DFT results

Ag₅F₂ (C2/m); r2SCAN; L* value: 70; a* coordinate in CIELAB color space: 3; b*: 9; chroma C*: 10
Ir₅Ga (Cmmm); r2SCAN; L* value: 86; a* coordinate in CIELAB color space: -2; b*: 3; chroma C*: 4
La2Sc2Sn2O (I4/mmm); r2SCAN; L* value: 70; a* coordinate in CIELAB color space: 3; b*: 2; chroma C*: 4
La4Cu5Sb8 (P4mm); r2SCAN; L* value: 76; a* coordinate in CIELAB color space: 1; b*: -1; chroma C*: 1
Zr₂Pd₃Au (P4mm); r2SCAN; L* value: 71; a* coordinate in CIELAB color space: -5; b*: -3; chroma C*: 6
MgTlP (R3̄m); r2SCAN+rVV10; L* value: 70; a* coordinate in CIELAB color space: 2; b*: -11; chroma C*: 11
CaGeP (P4/nmm); r2SCAN; L* value: 70; a* coordinate in CIELAB color space: -7; b*: 2; chroma C*: 7
Mg₄RhPdSi₂ (P6̄m2); r2SCAN; L* value: 76; a* coordinate in CIELAB color space: 2; b*: 2; chroma C*: 3
RhAu₂Sn₄ (C2/m); r2SCAN; L* value: 83; a* coordinate in CIELAB color space: 0.00; b*: -1; chroma C*: 1
Sc₂IrSi₂ (P4/mbm); r2SCAN; L* value: 72; a* coordinate in CIELAB color space: 1; b*: 0.00; chroma C*: 1
BaIr₂Sn₂ (I4/mmm); r2SCAN; L* value: 73; a* coordinate in CIELAB color space: -2; b*: -1; chroma C*: 2
Ca₂RhPt₃Al₄ (P4̄m2); r2SCAN; L* value: 83; a* coordinate in CIELAB color space: 1; b*: 4; chroma C*: 4
TiPdZn₆ (P4/mmm); r2SCAN; L* value: 80; a* coordinate in CIELAB color space: -1; b*: 2; chroma C*: 2
La2PdSn3 (Cm); r2SCAN; L* value: 78; a* coordinate in CIELAB color space: 2; b*: 3; chroma C*: 3
InGe6Se8 (R-3); r2SCAN+rVV10; L* value: 68; a* coordinate in CIELAB color space: -1; b*: 0.00; chroma C*: 1
Y₆Ru₅Ag (Immm); r2SCAN; L* value: 74; a* coordinate in CIELAB color space: 4; b*: 7; chroma C*: 8
Ni8AlAs2 (Immm); r2SCAN; L* value: 80; a* coordinate in CIELAB color space: -1; b*: 10; chroma C*: 10
LaRh (Cmcm); r2SCAN; L* value: 81; a* coordinate in CIELAB color space: -1; b*: 2; chroma C*: 3
ScZrPd₂ (P4/mmm); r2SCAN; L* value: 74; a* coordinate in CIELAB color space: 12; b*: 29; chroma C*: 31
MnZn₂ (I4/mmm); r2SCAN; L* value: 81; a* coordinate in CIELAB color space: -2; b*: 8; chroma C*: 8
Pd2PtSe6 (C2/m); r2SCAN+rVV10; L* value: 76; a* coordinate in CIELAB color space: 2; b*: -2; chroma C*: 3
Y₆C₂NS₃ (C2/m); r2SCAN; L* value: 59; a* coordinate in CIELAB color space: -1; b*: 2; chroma C*: 3
BaSr₂Al₉ (R3̄m); r2SCAN; L* value: 84; a* coordinate in CIELAB color space: 1; b*: -1; chroma C*: 1
LaPd₂Al₂ (P4/nmm); r2SCAN; L* value: 82; a* coordinate in CIELAB color space: -1; b*: 10; chroma C*: 10
ZrCoAl (Pnma); r2SCAN; L* value: 80; a* coordinate in CIELAB color space: 1; b*: 3; chroma C*: 3
Pt2TaGa (P63/mmc); r2SCAN; L* value: 74; a* coordinate in CIELAB color space: -6; b*: -3; chroma C*: 7
Ca₂Au₄Al₃Sn (P4̄m2); r2SCAN; L* value: 86; a* coordinate in CIELAB color space: -4; b*: 11; chroma C*: 12
Ag3Au8In (P2/m); r2SCAN; L* value: 88; a* coordinate in CIELAB color space: 4; b*: 23; chroma C*: 23
Ag₅BiSe₅ (C2/m); r2SCAN; L* value: 68; a* coordinate in CIELAB color space: 0.00; b*: -1; chroma C*: 1
AgAu5Si (P4/mmm); r2SCAN; L* value: 89; a* coordinate in CIELAB color space: -1; b*: 16; chroma C*: 16
SrBi (P4/mmm); r2SCAN+rVV10; L* value: 75; a* coordinate in CIELAB color space: -5; b*: 25; chroma C*: 26
V₄Si₂CN (P3̄m1); r2SCAN; L* value: 77; a* coordinate in CIELAB color space: 0.00; b*: 6; chroma C*: 6